{"formula": "thermal ALD of TiSi2 on Si/Ti-terminated C54-TiSi2(131) (axes a < b < c) from TiCpCl3, then SiH4, then H2", "case": "doses: 10 Pa for 2 s then 100 Pa for 10 s then 100 Pa for 10 s, with 5 s purges", "xc": "a mean-field microkinetic model on rev-vdW-DF2 (worse than guessing on published processes)", "remark": "this model missed its lab check; the model has no sink for the precursor's carbon, so any that stays limits growth; some by-products' volatility is assumed; saturation is unsure, as dense layers rebuild the surface; self-limited growth, with solid SiC favoured", "net Si growth per cycle (400 °C) [atoms/nm²]": 1.7, "net Ti growth per cycle (400 °C) [atoms/nm²]": 0.83}
{"formula": "monoclinic zirconium oxide", "sg": "P21/c", "case": "Sc–Ta defect pair (Sc(Zr)–Ta(Zr)), charge -1, spin 1/2, about C1 symmetry, nucleus: O with 1 Ta at 2.17 Å and 3 Zr at 2.17 to 2.28 Å, 2.17 Å from the atom with the most spin", "xc": "DD-PBE0 on HSE06 geometries", "isotropic ¹⁷O hyperfine coupling a [MHz]": 1.54, "axial ¹⁷O hyperfine coupling b (A∥ = a + 2b) [MHz]": -3.30, "quadrupole coupling eQVzz/h of ¹⁷O [MHz]": -1.07, "net spin on the atom (in its Voronoi cell) [electrons]": 0.035}
{"formula": "wet-etch step in which HF2⁻(aq) breaks the Si-Si bond of Si(SiH3)(SnH3)(OH)-SiH3 (cluster model of SiGeSn)", "case": "extra explicit waters: 3, etchant: 1 M, mechanism: associative", "xc": "ωB97M-V/C-PCM//B3LYP-D4", "remark": "this method missed its lab check", "Gibbs energy of the first intermediate relative to the separated reactants (adduct, 25 °C) [kJ/mol]": 14.0, "Gibbs energy of the second intermediate relative to the separated reactants (with the bond broken and a new group on the center, 25 °C) [kJ/mol]": 67.5, "Gibbs energy of the third transition state relative to the separated reactants (H transfer, 25 °C) [kJ/mol]": 71.7}
{"formula": "zinc telluride", "case": "Pt at the Zn position (Pt(Zn))", "xc": "DD-RSH-CAM", "distance from the Pt atom to its nearest neighbour, Te (charge -2) [Å]": 2.56, "displacement of the Pt atom from the lattice site (charge -2) [Å]": 0.03}